Calculated properties

Crystal, Symmetry, Case, Functional, Theoretical bandgap [eV]
trigonal CaGa2Si2 (calcium gallium silicide), P-3m1, -, r2SCAN meta-GGA, 0.00
rhombohedral Mg2HgZn2Se5 (magnesium mercury zinc selenide), R3m, "uniaxial [11-20] strain of +3%, laterally clamped", HSE06 hybrid DFT, 1.36
orthorhombic La4Au2Zn3Ag3 intermetallic, Fmm2, -, SCAN+rVV10, 0.00
TaTiSi2As2, P4mm, -, PBEsol+DMFT, 0.00